Calculated properties

When a Tc_Al center in α-Al2O3 (net magnetization 2 μB (q = +2), 3 μB (q = +1)) is calculated with DFT-HSE06 (remark: such barriers missed their lab check, and real ones can be far lower), the ΔEb for hole capture, q = +1 (classical, from potential energy curves along the configuration coordinate) is 0.00 eV and the Marcus activation energy for hole capture by the defect in charge state +1 is 0.00 eV.
When a Ta_Ga center in zinc-blende GaP (net magnetization 1 μB (q = +1), 2 μB (q = 0)) is calculated with DD-r2SCAN (remark: from an extrapolated curve; such barriers missed their lab check, and real ones can be far lower), the ΔEb for hole capture, q = 0 (classical, from potential energy curves along the configuration coordinate) is 1.16 eV.
When the P_Si-Ge_Si complex in beta-Si3N4 (M_tot = 0 μ_B at q = -1, M_tot = 1 μ_B at q = -2, metastable state at q = -2) is calculated with DFT-r2SCAN (remark: it has rearranged away from the named sites; one charge is never the lowest (negative U); such barriers missed their lab check, and real ones can be far lower), the classical e⁻ capture barrier (CCD curve crossing, q_initial = -1) is 0.20 eV.
We ran DFT-r2SCAN on a Pd_Ga center in beta-Ga2O3 in C2/m (6-fold O-coordinated Ga site, mean distance 2.00 Å, total magnetic moment 1 μB for q = 0 and 2 μB for q = -1) (remark: such barriers missed their lab check, and real ones can be far lower) and found that its classical e⁻ capture barrier (CCD curve crossing, q_initial = 0) is 0.07 eV and its Marcus barrier for conduction-band electron capture by the 0 charge state is 0.06 eV.
When an O_As center in B3 AlAs (net magnetization 1 μB (q = 0), 0 μB (q = -1)) is calculated with DFT-HSE06 (remark: one vibration describes it poorly; from an extrapolated curve; such barriers missed their lab check, and real ones can be far lower), the ΔEb for hole capture, q = -1 (classical, from potential energy curves along the configuration coordinate) is 0.22 eV.
When the Zr_Si-S_O complex in α-quartz SiO2 in P3221 (M_tot = 0 μ_B at q = +2, M_tot = 1 μ_B at q = +1, metastable state at q = +1) is calculated with HISS (remark: it has rearranged away from the named sites; a lower electronic state was found; the carrier changes its orbital on the way; one vibration describes it poorly; from an extrapolated curve; such barriers missed their lab check, and real ones can be far lower), the classical e⁻ capture barrier (CCD curve crossing, q_initial = +2) is 1.18 eV.
We ran DFT-HSE06 on a Mg_Hf center in HfO2 in Pca21 (net magnetization 1 μB (q = -1), 0 μB (q = -2)) (remark: one charge is never the lowest (negative U); from an extrapolated curve; such barriers missed their lab check, and real ones can be far lower) and found that its ΔEb for hole capture, q = -2 (classical, from potential energy curves along the configuration coordinate) is 0.00 eV and its Marcus activation energy for hole capture by the defect in charge state -2 is 0.01 eV.
We ran HISS on a Cr_Al center in 2H-AlN (net magnetization 3 μB (q = 0), 4 μB (q = -1)) (remark: such barriers missed their lab check, and real ones can be far lower) and found that its classical e⁻ capture barrier (CCD curve crossing, q_initial = 0) is 1.04 eV, its Marcus barrier for conduction-band electron capture by the 0 charge state is 0.94 eV and its Marcus activation energy for hole capture by the defect in charge state -1 is 2.39 eV.